1. δ-Ga3Ni5, orientation-averaged, single crystal, fully diffuse surfaces, a < b: PBEsol + a Boltzmann size-effect model (remark: not checked against measurements; its bulk resistivity comes from a calculation that missed its lab check) thin-film resistivity at 295 K and 5 nm thickness 26.3 μΩ·cm, thin-film resistivity at 295 K and 10 nm thickness 20.1 μΩ·cm, thin-film resistivity at 295 K and 20 nm thickness 16.7 μΩ·cm, thin-film resistivity at 295 K and 50 nm thickness 14.7 μΩ·cm
2. gas-phase reaction ZrCl2(NMe2)2 → ZrCl(NMe2)2 + Cl: PBE0-D3(BJ) (remark: not checked against measurements) bond dissociation enthalpy, ΔH_298 500.4 kJ mol⁻¹, entropy change of the reaction at 298 K and 1 bar 128 J/(mol K)